First-principles data

Formula; Case; Theory; Remark; Result
aqueous ligand substitution [NbO(O2)2(H2O)2]⁻ + H2O2 → [Nb(O2)3(H2O)2]⁻ + H2O; ligand, in any protonation state: peroxide; r²SCAN-D4/SMD//B3LYP-D4 with 12 explicit outer waters; not checked against measurements, and ωB97M-V/SMD's mean absolute error on binding constants is 2.5 log units; log K at 25 °C 3.6
formation of [Ge(C2O4)3]²⁻ and 2 H2O from [Ge(C2O4)2(OH)2]²⁻ and C2H2O4 in aqueous solution; ligand, in any protonation state: oxalate; PBE0-D3(BJ)/SMD//B3LYP-D4 with 12 explicit outer waters; not checked against measurements, and ωB97M-V/SMD's mean absolute error on binding constants is 2.5 log units; log K at 25 °C 1.6
formation of [Si(C2O4)3]²⁻ and 2 H2O from [Si(C2O4)2(OH)2]²⁻ and C2H2O4 in aqueous solution; ligand, in any protonation state: oxalate; r²SCAN-D4/SMD//B3LYP-D4 with 12 explicit outer waters; not checked against measurements, and ωB97M-V/SMD's mean absolute error on binding constants is 2.5 log units; log K at 25 °C 0.9
binding of neutral C2H2O4 to [Mo(OH)4(H2O)2] in water yielding [Mo(C2O4)(OH)2(H2O)2] and 2 H2O; ligand, in any protonation state: oxalate; ωB97M-V/SMD//B3LYP-D4 with 12 explicit outer waters; not checked against measurements, and ωB97M-V/SMD's mean absolute error on binding constants is 2.5 log units; "log K at 25 °C 11.6; standard free energy of reaction (ΔG°_r, 25 °C) -66.3 kJ/mol"
the aqueous equilibrium [RuO(OH)4] + C3H4O4 ⇌ [RuO2(C3H3O4)(OH)(H2O)] + H2O; ligand, in any protonation state: malonate; ωB97M-V/SMD//B3LYP-D4 with no outer waters; not checked against measurements, and ωB97M-V/SMD's mean absolute error on binding constants is 9.3 log units; "log K at 25 °C -1.6; standard free energy of reaction (ΔG°_r, 25 °C) 9.2 kJ/mol"
the aqueous equilibrium [B(OH)4]⁻ + C6H8O7 ⇌ [B(C6H5O7)(OH)]⁻ + 3 H2O; ligand, in any protonation state: citrate; LC-ωPBE-D3(BJ)/SMD//B3LYP-D4 with no outer waters; not checked against measurements, and ωB97M-V/SMD's mean absolute error on binding constants is 9.3 log units; log K at 25 °C 17.0
ligand exchange between [MoO4]²⁻ and H3PO4 in water (yielding [MoO3(HPO4)]²⁻ + H2O); ligand, in any protonation state: phosphate; r²SCAN-D4/SMD//B3LYP-D4 with 12 explicit outer waters; not checked against measurements, and ωB97M-V/SMD's mean absolute error on binding constants is 2.5 log units; log K at 25 °C 0.8
binding of neutral C6H9N3O2 to [Zr(OH)4(H2O)2] in water yielding [Zr(C6H8N3O2)(OH)3(H2O)] and 2 H2O; ligand, in any protonation state: L-histidinate; r²SCAN-D4/SMD//B3LYP-D4 with 12 explicit outer waters; not checked against measurements, and ωB97M-V/SMD's mean absolute error on binding constants is 2.5 log units; log K at 25 °C 1.7
the aqueous equilibrium [Zr(OH)4(H2O)2] + C3H7NO2 ⇌ [Zr(C3H7NO2)(OH)4(H2O)] + H2O; ligand, in any protonation state: β-alaninate; ωB97M-V/SMD//B3LYP-D4 with 12 explicit outer waters; not checked against measurements, and ωB97M-V/SMD's mean absolute error on binding constants is 2.5 log units; "log K at 25 °C 3.8; standard free energy of reaction (ΔG°_r, 25 °C) -21.5 kJ/mol"
complex formation in water (C2H4O3 + [WO4]²⁻ → [WO2(C2H2O3)(OH)2]²⁻); ligand, in any protonation state: glycolate; ωB97M-V/SMD//B3LYP-D4 with 12 explicit outer waters plus a DLPNO-CCSD(T) correction found without them; not checked against measurements, and ωB97M-V/SMD's mean absolute error on binding constants is 2.5 log units; log K at 25 °C 3.7
formation of [Ti(C2O4)3]²⁻ and 2 H2O from [Ti(C2O4)2(OH)2]²⁻ and C2H2O4 in aqueous solution; ligand, in any protonation state: oxalate; r²SCAN-D4/SMD//B3LYP-D4 with 12 explicit outer waters; not checked against measurements, and ωB97M-V/SMD's mean absolute error on binding constants is 2.5 log units; log K at 25 °C 0.3
the aqueous equilibrium [TaO(OH)4(H2O)]⁻ + C7H6O3 ⇌ [TaO(C7H4O3)(OH)2(H2O)]⁻ + 2 H2O; ligand, in any protonation state: salicylate; r²SCAN-D4/SMD//B3LYP-D4 with 12 explicit outer waters; not checked against measurements, and ωB97M-V/SMD's mean absolute error on binding constants is 2.5 log units; log K at 25 °C 9.8
aqueous ligand substitution [MoO2(C6H4O2)(OH)(H2O)]⁻ + C6H6O2 → [MoO2(C6H4O2)(C6H5O2)(H2O)]⁻ + H2O; ligand, in any protonation state: catecholate; ωB97M-V/SMD//B3LYP-D4 with 12 explicit outer waters; not checked against measurements, and ωB97M-V/SMD's mean absolute error on binding constants is 2.5 log units; "log K at 25 °C 2.0; standard free energy of reaction (ΔG°_r, 25 °C) -11.2 kJ/mol"
the aqueous equilibrium [WO3(OH)]⁻ + C9H7NO ⇌ [WO2(C9H6NO)(OH)2]⁻; ligand, in any protonation state: 8-hydroxyquinolinate; LC-ωPBE-D3(BJ)/SMD//B3LYP-D4 with no outer waters; not checked against measurements, and ωB97M-V/SMD's mean absolute error on binding constants is 9.3 log units; log K at 25 °C 3.9
aqueous ligand substitution [MoO(OH)3(H2O)] + C2H5NO2 → [MoO(C2H4NO2)(OH)2(H2O)] + H2O; ligand, in any protonation state: glycinate; ωB97M-V/SMD//B3LYP-D4 with no outer waters; not checked against measurements, and ωB97M-V/SMD's mean absolute error on binding constants is 9.3 log units; "log K at 25 °C 3.4; standard free energy of reaction (ΔG°_r, 25 °C) -19.4 kJ/mol"
aqueous ligand substitution [TeF2(OH)2] + HF → [TeF3(OH)] + H2O; -; ωB97M-V/SMD//B3LYP-D4 with no outer waters; not checked against measurements, and ωB97M-V/SMD's mean absolute error on binding constants is 9.3 log units; "log K at 25 °C 1.1; standard free energy of reaction (ΔG°_r, 25 °C) -6.1 kJ/mol"
binding of neutral C6H15NO3 to [Zr(OH)4(H2O)2] in water yielding [Zr(C6H12NO3)(OH)(H2O)] and 4 H2O; ligand, in any protonation state: triethanolamine; ωB97M-V/C-PCM//B3LYP-D4 with no outer waters; not checked against measurements, and ωB97M-V/SMD's mean absolute error on binding constants is 9.3 log units; log K at 25 °C 6.5
aqueous ligand substitution [ReO3(OH)(H2O)] + C6H6O2 → [ReO3(C6H5O2)(H2O)] + H2O; ligand, in any protonation state: catecholate; r²SCAN-D4/SMD//B3LYP-D4 with 12 explicit outer waters; "not checked against measurements, and ωB97M-V/SMD's mean absolute error on binding constants is 2.5 log units; a species may have a lower form; a species often fell apart among outer waters"; log K at 25 °C 2.5
the aqueous equilibrium [VO(OH)3] + C4H6O6 ⇌ [VO(C4H4O6)(OH)(H2O)2]; ligand, in any protonation state: L-tartrate; DLPNO-CCSD(T)/CBS//B3LYP-D4 plus ωB97M-V/SMD solvation with no outer waters; "not checked against measurements, and ωB97M-V/SMD's mean absolute error on binding constants is 9.3 log units; a large T1 diagnostic"; log K at 25 °C 0.4
aqueous equilibrium [Hf(OH)4(H2O)2] + C4H4O4 + H2O ⇌ [Hf(C4H2O4)(OH)2(H2O)5]; ligand, in any protonation state: maleate; PBE0-D3(BJ)/SMD//B3LYP-D4 with no outer waters; not checked against measurements, and ωB97M-V/SMD's mean absolute error on binding constants is 9.3 log units; log K at 25 °C 2.7
aqueous ligand substitution [Pt(OH)4(H2O)2] + NH3 → [Pt(NH3)(OH)4(H2O)] + H2O; -; ωB97M-V/SMD//B3LYP-D4 with 12 explicit outer waters; not checked against measurements, and ωB97M-V/SMD's mean absolute error on binding constants is 2.5 log units; "log K at 25 °C 12.7; standard free energy of reaction (ΔG°_r, 25 °C) -72.6 kJ/mol"
aqueous ligand substitution [TeO(OH)2(H2O)] + H2O2 → [Te(HO2)(OH)3] + H2O; ligand, in any protonation state: peroxide; PBE0-D3(BJ)/SMD//B3LYP-D4 with no outer waters; not checked against measurements, and ωB97M-V/SMD's mean absolute error on binding constants is 9.3 log units; log K at 25 °C -0.1
aqueous ligand substitution [WO2(C2O4)(OH)(H2O)]⁻ + C2H2O4 → [WO2(C2HO4)(C2O4)(H2O)]⁻ + H2O; ligand, in any protonation state: oxalate; LC-ωPBE-D3(BJ)/SMD//B3LYP-D4 with no outer waters; not checked against measurements, and ωB97M-V/SMD's mean absolute error on binding constants is 9.3 log units; log K at 25 °C -2.4
the aqueous equilibrium [As(H2PO4)(OH)2] + H3PO4 ⇌ [As(H2PO4)2(OH)] + H2O; ligand, in any protonation state: phosphate; ωB97M-V/C-PCM//B3LYP-D4 with no outer waters; not checked against measurements, and ωB97M-V/SMD's mean absolute error on binding constants is 9.3 log units; log K at 25 °C 1.3